Calculated properties

We ran rev-vdW-DF2//r2SCAN+rVV10 on the reaction Hf(NMe2)4 → HfC8H24N4(H)* (in which the surface's O-H bond parts, with what it took from the surface in brackets; Hf(NMe2)4 = tetrakis(dimethylamido)hafnium) at a full inhibitor layer of trichloro(propyl)silane (bound by Si(nPr)Cl3 + H* → SiC3H7Cl2* + HCl; 2.5 per nm²) on amorphous HfO2 surface bearing 6.7 OH groups per nm² (cell footprint 1.19 nm²) (remark: not checked against measurements; one patch of a glass that a learned potential made) and found that its ETS − E(separated reactants) is -0.23 eV, its surface reaction barrier starting from the adsorbed state is 0.53 eV, its inhibitor-induced shift in transition-state energy (inhibited minus uninhibited surface, each at its best site) is 1.64 eV and its reaction energy before product desorption, relative to the separated reactants is -0.50 eV. When the reaction CH3NC(CH3)NCH2* → CH3NC(CH3)NCH* + H* on Ru(10-11) is calculated with RPBE//rev-vdW-DF2 (remark: not checked against measurements), the energy change of the surface reaction, each species adsorbed on its own is -0.54 eV. We ran r²SCAN on an O atom (bonded to 3 In and 1 Ga; 2.89 Å from the defect) at interstitial H (charge -1; as H on metal; nearest metals In at 1.8 Å, In at 2.2 Å, In at 2.5 Å, In at 3.0 Å and In at 3.2 Å) in amorphous indium-gallium oxide (2:1 In:Ga) (remark: not checked against measurements; a learned potential made the glass; usually not the lowest form at this charge; includes a lasting rearrangement of the glass; without the cell's charged background, about 0.2 eV higher per unit of positive charge; with the core hole its sign may differ) and found that its initial-state O 1s core-level binding energy shift relative to the O average in the defect-free film is -0.11 eV and its initial-state ΔBE(O 1s) vs. the same atom without the defect is 0.02 eV. We ran PBE0-D3(BJ)//ωB97X-D3(BJ) on the gas-phase dissociation AsH2(SMe) → AsH(SMe) + H (remark: not checked against measurements) and found that its bond dissociation energy (BDE) at 0 K is 2.73 eV. When an O atom (bonded to 3 Al at 1.78 to 1.93 Å; 3.0 Å from the defect's centre; 5.3 Å into the amorphous Al2O3 from the interface at the Ga face (0001) of Al0.25Ga0.75N) at an O vacancy (charge +1; spin moment 1 μB; 4.8 Å into the amorphous Al2O3 from the interface at the Ga face (0001) of Al0.25Ga0.75N) in a stack of Al2O3 on (0001) Al0.25Ga0.75N is calculated with PBEsol ΔSCF on HSE06 geometries (remark: atoms' shifts narrowly missed their lab check; one small model of the interface; the glass has partly ordered; the mean of any spin-split line; atoms move off their sites), the oxygen 1s binding energy minus its average over the interior of the amorphous Al2O3 lacking the defect is 0.55 eV. We ran r2SCAN+rVV10 on W adatom on free-standing monolayer h-BN (remark: the conduction band edge is a weakly bound state; such values missed their lab check) and found that its donor ionization energy (+1/0) is 4.01 eV and its transition level ε(0/-1) measured down from the CBM is 0.67 eV. We ran HSE06-D3(BJ)//r2SCAN+rVV10 on the reaction Mg* + Hdmae(g) → Mg(dmae)* + H* (on O) (dmae = 2-dimethylaminoethoxide) at a top Mg atom (originally bonded to 5 O) on clean MgO(100) slab (simulation cell with a 1.41 nm² cross-section parallel to the surface) (remark: not checked against measurements) and found that its ΔE of ligand uptake is -1.24 eV. We ran RPBE on monoclinic Ga2O3 (C2/m, monoclinic) (β-Ga2O3 structure, b < c < a, β = 104°, (001)[010] shear, other stress components relaxed) (remark: the same calculation in r2SCAN missed its lab check) and found that its ideal shear strength (first maximum of the true stress) is 1.76 GPa. We ran r2SCAN+rVV10 on polar orthorhombic (Pca21) Hf0.5Zr0.5O2 with Al on 6.25% of the cation sites and compensating vacancies on 1.56% of the O sites ((001) film at +1% biaxial strain, one quasi-random Hf15Zr15Al2O63 cell, single domain, axis 1 the long one and 3 along the polarization as counted from fluorite) (remark: not checked against measurements) and found that its C11 is 284 GPa, its C22 is 378 GPa, its C33 is 383 GPa, its C23 is 126 GPa, its C13 is 89 GPa and its C12 is 102 GPa. We ran DD-RSH-CAM on interstitial Zn in FeSi-type RuSi (P213) (remark: a lower state may be missing; a further charge may be stable; this method missed its lab check) and found that its lower limit of the stable charge states is 0.00 e. We ran scalar-relativistic MP2 on an isolated neutral Be–Sr atom pair (b = 0 trajectory on the lowest electronic state found, as a function of relative translational energy) (remark: not checked against measurements) and found that its minimum approach distance at an energy of 30 eV is 1.098 angstrom, its minimum approach distance at an energy of 100 eV is 0.789 angstrom, its minimum approach distance at an energy of 300 eV is 0.543 angstrom, its minimum approach distance at an energy of 1000 eV is 0.3442 angstrom and its minimum approach distance at an energy of 3000 eV is 0.201 angstrom. When the surface reaction SiH3N(C(CH3)(NCH(CH3)2))(CH(CH3)2)(ads) → iPr-amd(ads) + SiH3(ads) on the Co/Si termination of CoSi(100) (iPr-amd: N,N'-diisopropylacetamidinate) is calculated with rev-vdW-DF2 (remark: this method missed its lab check; a lower path, on which other bonds change too, may exist; it probably has a faster way to split), the activation energy from the adsorbed reactant is 1.68 eV and the TS energy vs. gas-phase reactant is -0.85 eV. We ran PBEsol on HSE06 geometries on the Zn vacancy in monoclinic InGaZnO4 (P2/m, monoclinic) (Ga and Zn ordered in rows, charge -1, spin 1/2, about Cs symmetry, nucleus: In with 6 O at 2.13 to 2.23 Å, 2.21 Å from the atom with the most spin, mean of 2 alike) (remark: this charge is never the stable one) and found that its indium-115 quadrupole coupling constant eQV_zz/h is 190 MHz and its ∫(ρ↑ − ρ↓) dV over the atom's Voronoi cell is -0.003 electrons. When the gas-phase ion-pair formation e⁻ + WCp2H2 → WCpH2⁺ + Cp⁻ + e⁻ is calculated with PBE0-D3(BJ)//ωB97X-D3(BJ) (remark: not checked against measurements), the reaction threshold energy from thermochemistry at 0 K is 10.45 eV. We ran r²SCAN on GaN (space group P6_3mc) doped with 9.2×10²⁰ cm⁻³ of Si replacing 2.08% of the N atoms (periodically repeated neutral dopants, lattice constants fixed at the undoped r2SCAN values, no SOC) (remark: not checked against measurements; one dopant per cell can't show mixed charge states) and found that its number of free carriers per dopant atom in the host bands is 0.00. We ran LAK on r2SCAN geometries on a Zn atom (neighbours O at 1.94, 1.97, 2.03 and 2.24 Å; nearest metal Zn at 2.75 Å; 2.28 Å from the defect) at an O vacancy (charge +1; the missing O was bonded to 2 In and 2 Zn; nearest metals In at 1.8 Å, Zn at 2.3 Å, In at 2.6 Å, Zn at 3.2 Å and Zn at 3.3 Å) in amorphous In-Zn oxide (In:Zn = 1:3) (remark: not checked against measurements; a learned potential made the glass; it may ionize in a larger cell; the isotropic part lacks core polarization; this form is never the stable one in HSE06) and found that its a_iso(⁶⁷Zn) is 10.9 MHz, its ⁶⁷Zn hyperfine principal value (smallest in magnitude) is 8.6 MHz, its principal ⁶⁷Zn hyperfine coupling constant of intermediate magnitude is 9.9 MHz and its largest-magnitude principal component of the zinc-67 hyperfine interaction is 14.3 MHz. We ran RPBE on O diffusion along the Σ3 (110) twist grain boundary in bcc Mo (remark: the same calculation in r2SCAN missed its lab check) and found that its activation energy for migration of interstitial O along [1-12] is 0.80 eV and its activation energy for migration of interstitial O along [1-1-1] is 0.87 eV. When an unsupported (100) film with a thickness of 0.56 nm, made of orthorhombic PtSi (Pnma, orthorhombic) (8 atomic layers thick, Si surface and Pt subsurface layers on each side, 0.96 Å apart before relaxation) is calculated with RPBE on rescaled r2SCAN geometries, the density of states at the Fermi level is 0.662 states/(eV atom). We ran HSE06 on a Ga dangling bond with two As and one O back-bond near the Al2O3/Ga-terminated GaAs(001) interface (GaAs side of interface 2 with Al2O3 (lower GaAs(001) face, cation-terminated), distance 0.5 Å) (remark: one site in one model; this method failed its lab check on Si and SiC) and found that its optical (vertical) defect level for charge 0 → -1, referenced to the valence band edge of GaAs is 1.66 eV, its relaxation energy after the vertical transition from charge 0 to -1 is 0.61 eV, its optical (vertical) defect level for charge -1 → 0, referenced to the valence band edge of GaAs is 0.36 eV, its relaxation energy after the vertical transition from charge -1 to 0 is 0.69 eV and its mass-weighted displacement ΔQ between charge states 0 and -1 is 4.5 amu^½ Å. When the reaction H* + Cl* → HCl(g) (recombinative desorption) at the two atoms of one dimer (Ge-H and Sn-Cl) on otherwise clean Ge(001)-(2×1) surface (cell cross-section 2.56 nm² parallel to the surface) is calculated with HSE06-D3(BJ)//r2SCAN+rVV10 (remark: r2SCAN+rVV10 missed its lab check on barriers; the reference surface relaxed to a lower form), the activation energy barrier (Ea) is 1.61 eV, the reverse activation barrier measured from the adsorbed final state is 0.13 eV and the energetic span of the reaction path, desorption included (largest rise from any state to a later one) is 1.72 eV. When the removal of one chlorine atom from an isolated ZrF3Cl molecule to leave ZrF3 is calculated with PBE0-D3(BJ)//ωB97X-D3(BJ) (remark: not checked against measurements), the bond dissociation energy (BDE) at 0 K is 5.04 eV. When an O atom (in C8H19MoN2O; bonded to H and Mo; accepting an H bond from O) of the adsorbed product of the step O-Mo(NtBu)2(NMe2)* + H2O → O-Mo(NtBu)2(OH)* + HNMe2 (earlier: Mo(NtBu)2(NMe2)2 binds at O-H and loses NMe2 as HNMe2) on α-cristobalite SiO2(101) with 4.9 single silanols per nm² (coverage 0.61 per nm²) is calculated with PBEsol ΔSCF on r2SCAN+rVV10 geometries (remark: its lab check passed, but had no case like this; the product may have lower forms), the O 1s core ionization energy (relative to the vacuum level of the surface with no adsorbate, calibrated using one experimental peak) is 537.76 eV and the binding energy offset of the oxygen 1s photoemission peak from the substrate's own peak is -0.18 eV. When polar orthorhombic (Pca21) ZrO2 with Dy on 6.25% of the cation sites and compensating vacancies on 1.56% of the O sites (stress-free, one quasi-random Zr30Dy2O63 cell, single domain, axis 1 the long one and 3 along the polarization as counted from fluorite) is calculated with HSE06 (remark: not checked against measurements), the C44 is 83 GPa, the C55 is 70 GPa and the C66 is 106 GPa. When ZrCp(NMe2)3 adsorbed on bare α-Al2O3(0001) (coverage 0.73 × 10¹⁴ cm⁻², molecular state) is calculated with r2SCAN+rVV10 (remark: partly dissociated, with a bond stretched by over 18%; at best metastable, as a reacted form is lower in r2SCAN+rVV10), the adsorption-induced deformation energy of the surface is 2.19 eV, the E_def(adsorbate) is 5.52 eV, the interaction energy of the deformed adsorbate and surface is -11.94 eV and the adsorption energy contribution from nonlocal vdW correlation is -1.12 eV. We ran r²SCAN on Ru at the Cu(111)/C-terminated 3C-SiC(-1-1-1) coincidence interface (one solute per 0.72 nm² of interface, lattice-matched at 13:9 surface cells with a 13.9° twist, mismatch strain of -1.4% and -1.4% taken up by SiC) (remark: this method missed its lab check; an idealized interface, with no sites tried inside the SiC; includes a transfer of charge that parted faces wouldn't have) and found that its Rice-Wang ΔW_sep per solute, solute retained on the cleaved SiC surface (< 0 embrittling) is 0.33 eV and its solute effect on work of separation, ΔW_sep per unit area, solute on the SiC cleavage surface is 0.07 J/m^2. We ran GGA-PBEsol on rutile-phase TiO2 containing 1 Al and 1 Ta in place of Ti atoms per 8 formula units (most stable configuration found, (001)-oriented film, +2% in-plane biaxial strain, Cm symmetry, axes of the ideal rutile cell, a ≤ b) (remark: not checked against measurements) and found that its lattice parameter a is 4.684 angstrom, its cell length b is 4.684 angstrom, its c-axis length is 2.917 angstrom, its V_cell/Z is 32.00 Å3 and its greatest deviation of any interaxial angle from 90° is 0.2 °. When the reaction 1/2 [RhCl(CO)2]2(g) + 2 AlI3(g) → RhAl(s) + AlClI2(g) + 2 CO(g) + 2 I2(g) is calculated with optB88-vdW//rev-vdW-DF2 (remark: this method missed its lab check, putting depositions too far uphill), the reaction energy (electronic) is 2.24 eV, the ΔG_rxn (200 °C, each gas at 1 bar) is 0.58 eV, the ΔG_rxn (300 °C, each gas at 1 bar) is 0.26 eV and the ΔG_rxn (400 °C, each gas at 1 bar) is -0.05 eV. We ran B3LYP-D4/C-PCM on HBr-induced splitting of WO2(OH)-OWO2OH (WO3 model cluster) at its W–O bond under aqueous conditions (extra explicit H2O: 3, etchant: 1 mol/L, preassociated, pathway: metal binds incoming ligand first) (remark: this method missed its lab check; the metal has fewer neighbors than in many solids, so may react far more easily than its film; the metal may hold too few waters; ωB97M-V's barriers on metals are below measured ones; forms with a further bridge, which can be much lower, were left out) and found that its Gibbs free energy increase at 25 °C between the two points that define the ωB97M-V barrier is 59.1 kJ/mol. When the reaction CH3NH* → CH3* + NH* on Si-terminated C49-TiSi2(021) (axes a < c < b) is calculated with harmonic transition-state theory on r2SCAN+rVV10//rev-vdW-DF2 (remark: the same calculation in rev-vdW-DF2 missed its lab check on barriers), the log10(k1/s⁻¹), forward step, T = 200 °C is -11.2, the log10(k1/s⁻¹), forward step, T = 300 °C is -6.8, the log10(k1/s⁻¹), forward step, T = 400 °C is -3.7 and the log10 of the backward rate constant in site⁻¹ s⁻¹ at 300 °C and unit coverages is -13.8. When the Σ25 (430)[001] symmetric tilt grain boundary in CsCl-type IrAl is calculated with r²SCAN (remark: not checked against measurements; a lower structure may exist; may depend on the cell's size), the work of separation (W_sep) is 3.03 J/m^2. We ran PBEsol on rescaled r2SCAN geometries on an unsupported (100) film with a thickness of 0.92 nm, made of cubic ZrN (Fm-3m, cubic) (4-monolayer film, J ∥ [001], 300 K) (remark: not checked against measurements) and found that its ballistic-limit G/W is 11.3 G₀/nm, its Sharvin conductance per unit cross section GSh/A is 0.963 ×10¹⁵ S/m², its conductance per unit cross section relative to bulk in the ballistic limit is 0.910 and its conductivity normalised by its bulk value at the same constant τ is 0.775. When an isolated neutral V–Ga atom pair (putative electronic ground state) is calculated with scalar-relativistic r2SCAN, the E(HOMO) at a distance of 2 Å is -3.56 eV and the E(HOMO) at a distance of 2.2 Å is -3.46 eV.